First-principles data

| formula | system | method | remark | segregation energy from its most stable site in bulk Cu (negative if bound) [eV] |
|---|---|---|---|---|
| Co diffusion along the Σ11 (113)[1-10] symmetric tilt grain boundary in fcc Cu | - | RPBE | the same calculation in r2SCAN missed its lab check | 0.00 |
| Cl transport along the coincidence interface of Cu(111) with TaN(0001) of WC type, Ta-terminated | 4:3 coincidence cell, rotation angle 30°, TaN strained by -0.6% and -0.6% | r2SCAN | this method missed its lab check; an idealized interface; may depend on the cell's width | -1.17 |